Simulation summary

a-ZrO2 on a-Al2O3, O atom (bonded to 4 Al at 1.78 to 2.16 Å; 4.9 Å from the defect's centre; 3.3 Å into the amorphous Al2O3 from the interface) at interstitial H (charge +1; 1.8 Å into the amorphous Al2O3 from the interface) in a stack | HSE06 ΔSCF (remark: atoms' shifts narrowly missed their lab check; one small model of the interface) | core-level O 1s binding-energy shift (relative to the same atom without the defect) 0.17 eV